Simulation summary

wurtzite-type Al0.75Sc0.25N with lanthanum substituted on 16.7% of the cation sites, (0001) film, -2% epitaxial strain, one Al28Sc12La8N48 SQS supercell, single-domain state by GGA-PBEsol (remark: not checked against measurements) => stiffness tensor element c11 209 GPa, stiffness tensor element c12 132 GPa, stiffness tensor element c13 116 GPa, stiffness tensor element c33 232 GPa, stiffness tensor element c44 50 GPa
amorphous In-Zn oxide (In:Zn = 1:5), Zn atom (bonded to 4 O; 4.00 Å from the defect) at an O vacancy (charge 0; the missing O was bonded to 4 Zn; nearest metals Zn at 1.7 Å, Zn at 1.9 Å, Zn at 2.1 Å, Zn at 2.8 Å and Zn at 2.9 Å) by r²SCAN (remark: not checked against measurements; a learned potential made the glass; it may ionize in a larger cell; with the core hole its sign may differ) => Zn 1s BE shift (initial state only) vs. mean Zn BE of the defect-free film -0.12 eV, ΔEB(Zn 1s, initial state) with respect to the same site in the defect-free cell -0.04 eV